HSE06 gives an As_N center in β-Si3N4 (P6_3/m, no. 176) (at the N site with 3 Si neighbors (average distance 1.74 Å), spin moment 1 μB in the -1 charge state and 0 μB in the -2 charge state, with the -2 charge state in a metastable structure) (remark: one charge is never the lowest (negative U); such barriers missed their lab check, and real ones can be far lower) a classical barrier for electron capture at charge state -1 (configuration-coordinate diagram) of 0.15 eV, an activation barrier for capture of an electron at charge -1, Marcus model of 0.14 eV and an activation barrier for capture of a hole at charge -2, Marcus model of 1.77 eV. transition-state theory on rev-vdW-DF2//r2SCAN+rVV10 (no better than guessing on published processes) gives the initial uptake of SnCl4 with no inhibitor on (2×1)-reconstructed Si(100) with each dimer atom capped by a single H compared with amorphous SiO2 bearing 4.1 OH/nm² (under 10 Pa of precursor) (remark: this method missed its lab check on sticking probabilities; first steps on ideal surfaces, not a film's selectivity; one patch of a glass that a learned potential made; the limits are for a further step that takes 1 s or no time; the slab has a lower form; this approach missed its lab check on selectivity; uptake on H-terminated Si may be too low; uptake on SiO2 may be too low) a lower bound on log10 of the ratio of the uptake rate on H-terminated Si to that on SiO2 at 250 °C of -6.4, a lower bound on log10 of the ratio of the uptake rate on H-terminated Si to that on SiO2 at 400 °C of -5.2, a lower bound on log10 of the ratio of the uptake rate on H-terminated Si to that on SiO2 at 550 °C of -6.4, an upper limit at 250 °C of log10(uptake rate on H-terminated Si / uptake rate on SiO2) of -4.1, an upper limit at 400 °C of log10(uptake rate on H-terminated Si / uptake rate on SiO2) of -3.0 and an upper limit at 550 °C of log10(uptake rate on H-terminated Si / uptake rate on SiO2) of -2.3. binary-encounter-Bethe (BEB) theory on Hartree-Fock orbitals with an ωB97M-V threshold predicts that gaseous GeCl3(NEtMe) (name: trichloro(ethylmethylamino)germane) (remark: not checked against measurements) has a 10 eV total electron ionisation (EI) cross-section of 0.144 Å², a 12 eV total electron ionisation (EI) cross-section of 0.435 Å², a 15 eV total electron ionisation (EI) cross-section of 2.02 Å², a 20 eV total electron ionisation (EI) cross-section of 6.87 Å², a 30 eV total electron ionisation (EI) cross-section of 14.0 Å² and a 50 eV total electron ionisation (EI) cross-section of 20.1 Å². PBE0-D3(BJ)/SMD//B3LYP-D4 gives the HF-induced splitting of the Si–N bond in a water-solvated silicon nitride cluster (Si(NH2)3-NHSi(OH)3) (3 added explicit waters, c(etchant) = 1 mol/L, along the associative path) (remark: this method missed its lab check; probably overstates the barrier, as another protonated group would leave first; ωB97M-V's Si-N barriers are far below those from measured etch rates) a ΔG‡(25 °C, largest rise from reactants or any earlier minimum) of 34.5 kJ/mol and a base-10 logarithm of the per-bond Eyring rate in s⁻¹ at 25 °C and an etchant concentration of 1 mol L⁻¹ of 6.7. r2SCAN predicts that slip by 1/6[11-2] on (111) in CdTe (F-43m) (in the glide set, with 10×10²⁰ free electrons per cm³) (remark: not checked against measurements) has an unstable stacking fault energy γ_usf with relaxation only normal to the slip plane of 491 mJ/m², a position of the unstable stacking fault as a fraction of the slip vector (normal relaxation only) of 0.5, a maximum restoring stress, relaxation along the plane normal only of 6.18 GPa and a generalised stacking fault energy at complete slip, with relaxation restricted to the normal direction of 18.9 mJ/m². r2SCAN gives a Zn atom (with a share of the trapped electrons; neighbours O at 1.96, 2.03 and 2.05 Å; nearest metal In at 2.67 Å; 1.94 Å from the defect) at an O vacancy holding one H (charge -1; as H on metal; the missing O was bonded to 1 In, 1 Ga and 1 Zn; nearest metals In at 1.8 Å, Zn at 1.9 Å, Ga at 2.1 Å, In at 2.7 Å and In at 3.5 Å) in amorphous InGaZnO4 (remark: not checked against measurements; a learned potential made the glass; it may ionize in a larger cell; metals trap two of the electrons, and in HSE06 such forms are almost never as stable as charge +1; without the cell's charged background, about 0.2 eV higher per unit of positive charge; with the core hole its sign may differ) an initial-state contribution to the Zn 1s binding energy shift from the average over Zn atoms in the defect-free film of 0.51 eV and a defect-induced initial-state shift in the Zn 1s binding energy of the same atom of 0.67 eV. r2SCAN+rVV10 gives the reaction H* + H* → H2(g) (recombinative desorption) at the two atoms of one dimer (Si-H and Si-H) on H-covered Si(001)-2×1, with one Ga atom in the nearest like top site that isn't bonded to the site (no H on Ga, 2.36 nm² cell) (remark: this method missed its lab check on barriers) an activation energy E_a of 2.67 eV and an E_a,rev (from adsorbed products) of 0.54 eV. optB88-vdW on rev-vdW-DF2 geometries predicts that an ordered monolayer of the thiol C2H6S (R-SH → RS* + ½ H2, R = ethyl) on bare Ru(0001) surface (3.97 molecules per square nanometre, with 1 in the computational cell) (remark: this kind of calculation missed its lab check; such changes were mostly too negative; noisy by about 0.05 eV) has a work function change upon coating of -2.20 eV. r2SCAN+rVV10 gives an anatase TiO2 supercell of 8 formula units with 1 Y and 1 V substituting for Ti (lowest-energy ordering found, mechanically free, monoclinic Cm, ideal anatase axes chosen so that a ≤ b) (remark: not checked against measurements; functionals give different space groups) a unit-cell edge length a of 3.695 Å, a cell length b of 3.828 Å, a unit cell parameter c of 10.224 Å and a V_f.u. of 36.16 Å³. TASK gives an O vacancy with added H near the interface of HfO2/SiO2 on Si0.75Ge0.25(001) strained to Si (in amorphous SiO2 on top of Si0.75Ge0.25(001), 0.1 Å away from their boundary, interface 1) (remark: one site in one model; shallow levels aren't counted) a q(E_F = E_VBM), Si0.75Ge0.25 of 1 e and a q(E_F = E_CBM), Si0.75Ge0.25 of -1 e. r2SCAN+rVV10 gives the band of the O-H stretch of OH bonded to two La (mixed with the O-H stretch of OH bonded to three La; one mode per cell) on hydroxylated hexagonal La2O3(0001) at a coverage of 10.0 OH per nm² (lateral cell size 1.2 nm²) (remark: one of several forms of this termination) an average interatomic distance in the bonds that stretch of 0.962 Å and a k_∥ (Cartesian, interatomic, along the bond) of 49.5 eV/Å². LDA on r2SCAN+rVV10 geometries gives a shorted capacitor of wurtzite AlN (0001) between W(110) electrodes (10 cation planes thick, bcc W strained to fit the film, abrupt single-domain model) (remark: the same calculation in HSE06 missed its lab check) an electron Schottky barrier height with polarization pointing away from the interface of 1.77 eV, an E_C − E_F at the interface that the polarisation points towards of 2.58 eV, a Schottky barrier for holes Φ_Bp (P away from the contact) of 2.57 eV and a φ_Bp at the interface where P points from the film into the electrode of 1.76 eV.